{"formula": "Hf4PtPd", "sg": "P4/mmm", "xc": "PBEsol", "electronic density of states near the Fermi level (within about 0.4 eV) [states/eV per atom]": 0.592, "Voigt–Reuss–Hill shear modulus [GPa]": 68.04, "VRH Young's modulus [GPa]": 178.2, "elastic modulus C11 [GPa]": 254.9, "elastic modulus C12 [GPa]": 108.3, "elastic modulus C13 [GPa]": 126.8}
{"formula": "Ta5Nb6Pd", "sg": "Immm, orthorhombic", "case": "neutral Ta monovacancy (site 2 of 3), 24 atoms/cell", "xc": "HSE06", "electronic density of states near the Fermi level (within about 0.4 eV) [states/eV per atom]": 0.829}
{"formula": "Ag9Al2Sn", "sg": "P4/mmm", "case": "Ga substituting for Al, 1 in 4", "xc": "HSE06", "electronic density of states near the Fermi level (within about 0.4 eV) [states/eV per atom]": 0.252}
{"formula": "AlBiS2", "sg": "P-1", "xc": "HSE06", "electronic density of states near the Fermi level (within about 0.4 eV) [states/eV per atom]": 0.099}